Simulation summary

## H as an interstitial at the interface of Si0.75Ge0.25 on Si(110), 1.19×10¹⁴ per cm²
HSE06 results
remark: the alloy is an ordered stand-in
energy of an interstitial in Si away from the interface, relative to the main interface site: 0.01 eV
energy difference, interfacial interstitial minus principal interface site: 0.00 eV
E(interstitial in Si<sub>0.75</sub>Ge<sub>0.25</sub> bulk) − E(main interface site): 0.01 eV

## tetragonal lanthanum oxytelluride (102) on a cubic copper niobium selenide (100) substrate
r2SCAN+rVV10 with HSE06 band edges results
valence band offset of La<sub>2</sub>O<sub>2</sub>Te with respect to Cu<sub>3</sub>NbSe<sub>4</sub>: 1.03 eV
conduction band offset of La<sub>2</sub>O<sub>2</sub>Te with respect to Cu<sub>3</sub>NbSe<sub>4</sub>: 1.50 eV